Calculated properties

r2SCAN meta-GGA gives ScZr4Ir2Cu3Sn5 (C2) an atomic volume of 20.6 A^3/atom. r2SCAN meta-GGA predicts that Ca2PbSnSi2O10 (P21) has an atomic volume of 13.4 A^3/atom.